Cu2SrO2 (space group No. 141) was studied in TASK, where its theoretical offset of the lowest direct gap above the band gap from the TASK meta-GGA equals 0.00 eV.

MgCoNi (space group Amm2) was studied in r2SCAN, where its ρ equals 6.03 g/cm^3, its energy relative to competing phases equals 27 meV per atom, its atomization energy per atom equals 3.77 eV per atom and its total density of states (TDOS) at E_F equals 0.62 per eV per atom.

Within r2SCAN, GaGeO3 (space group No. 162) is found to have an ion-clamped dielectric constant (r²SCAN) of 3.73.

Within r²SCAN+rVV10, CoCaOSe (space group No. 186) is found to have an elastic shear modulus of 33 GPa and an elastic modulus (E) of 87 GPa.